1. MnFe3Co4 in Im-3m, no. 229: r2SCAN G 125 GPa, Young's modulus 311 GPa
2. Sr2NiRh in R3m, no. 160: r2SCAN G 11 GPa, Young's modulus 29 GPa
3. Ni8GeSi7 in P-1, no. 2: r2SCAN G 86.8 GPa, Young's modulus 224 GPa
4. Fe5Ga2Si in C2/m, no. 12: r2SCAN G 47 GPa, Young's modulus 129 GPa
5. Fe9Ti7O24 in P1, no. 1: r2SCAN+U G 56 GPa, Young's modulus 154 GPa
6. MnFe2Ga3 in C2/m: r2SCAN G 65 GPa, Young's modulus 166 GPa
7. Ti8O13 in R-3, no. 148: r2SCAN G 83 GPa, Young's modulus 215 GPa
8. Ga4Ge3O12 in P-1: r2SCAN+rVV10 G 69.5 GPa, Young's modulus 184 GPa
9. Ca6Zn2N in Fm-3m, no. 225: r2SCAN G 16 GPa, Young's modulus 42 GPa
10. Rb2WS4 in Pnma, no. 62: r2SCAN+rVV10 G 11 GPa, Young's modulus 27 GPa
11. PtIn6Ga2O8 in Fm-3m, no. 225: r2SCAN G 59 GPa, Young's modulus 157 GPa
12. OsBr2F2 in Cmmm, no. 65: r2SCAN+rVV10 G 17 GPa, Young's modulus 41 GPa